Calculated properties

r²SCAN+rVV10 with HSE06 band edges gives the I4_1/amd YPO4 (100)/Pnma SrZnO2 (001) heterojunction a valence offset (film less substrate) of -0.31 eV and a conduction offset (film less substrate) of 3.70 eV.
HSE06 hybrid DFT gives I-42d ZnSiAs2(100) on F-43m ZnS(100), fit 2 (remark: not checked against measurements) a valence offset (film less substrate) of 1.20 eV and a conduction offset (film less substrate) of -0.51 eV.
r²SCAN+rVV10 with HSE06 band edges gives the P-4m2 HgCdTe2 (001) [zincblende (100)]/Pnnm RuAs2 (101) heterojunction a valence offset (film less substrate) of 0.00 eV and a conduction offset (film less substrate) of -0.56 eV.
r²SCAN+rVV10 with HSE06 band edges predicts that the I-43d Bi4Si3O12 (110)/Fm-3m PbSe (110) heterojunction has a valence offset (film less substrate) of -2.56 eV.
r²SCAN+rVV10 with HSE06 band edges gives the Fd-3m La2Zr2O7 (110)/Fd-3m MgSc2S4 (110) heterojunction a valence offset (film less substrate) of -1.29 eV and a conduction offset (film less substrate) of 1.65 eV.
r²SCAN+rVV10 with HSE06 band edges gives F-43m SiGe(110) on P21/c La2Si2O7(011) a valence offset (film less substrate) of 2.32 eV and a conduction offset (film less substrate) of -3.62 eV.
r²SCAN+rVV10 with HSE06 band edges predicts that the P6_3/mmc BaAgSb (10-12)/C2/c Y2SiO5 (20-1) heterojunction has a valence offset (film less substrate) of 4.98 eV and a conduction offset (film less substrate) of -1.22 eV.
r²SCAN+rVV10 with HSE06 band edges gives R-3m RbHoS2(0001) on P6/mmm Li3N(10-10) (remark: 4f levels left out) a valence offset (film less substrate) of 0.06 eV and a conduction offset (film less substrate) of 1.21 eV.
r²SCAN+rVV10 with HSE06 band edges predicts that P42/mnm NiF2(100) on P63mc BeO(11-20) has a valence offset (film less substrate) of 0.01 eV and a conduction offset (film less substrate) of -3.60 eV.
r²SCAN+rVV10 with HSE06 band edges predicts that the I4_1/amd CaCrO4 (100)/Fd-3m Ge (111) heterojunction has a valence offset (film less substrate) of -3.39 eV and a conduction offset (film less substrate) of -0.51 eV.
r²SCAN+rVV10 predicts that F-43m AlP(110) on Fd-3m Ge(110) has a valence offset (film less substrate) of -1.79 eV.
r²SCAN+rVV10 with HSE06 band edges predicts that the Fm-3m MgO (100)/P3_121 Te (10-10) heterojunction has a valence offset (film less substrate) of -1.79 eV and a conduction offset (film less substrate) of 4.49 eV.
r²SCAN+rVV10 with HSE06 band edges predicts that Fm-3m K2SiF6(110) on Pnma GdGaO3(001) (remark: 4f levels left out) has a valence offset (film less substrate) of -3.34 eV and a conduction offset (film less substrate) of 1.04 eV.
r²SCAN+rVV10 with HSE06 band edges predicts that P-4m2 AlInP2(100) [zincblende (110)] on Ibam Ba2ZnAs2(010) has a valence offset (film less substrate) of -0.63 eV and a conduction offset (film less substrate) of 0.44 eV.
r²SCAN+rVV10 with HSE06 band edges predicts that the R-3c AlF3 (10-11)/R-3m Ba3As2O8 (0001) heterojunction has a valence offset (film less substrate) of -8.14 eV and a conduction offset (film less substrate) of -3.67 eV.
r²SCAN+rVV10 with HSE06 band edges gives the R-3 La4Ti3O12 (0001)/P6_3/mmc InGaO3 (0001) heterojunction a valence offset (film less substrate) of 0.38 eV and a conduction offset (film less substrate) of 1.58 eV.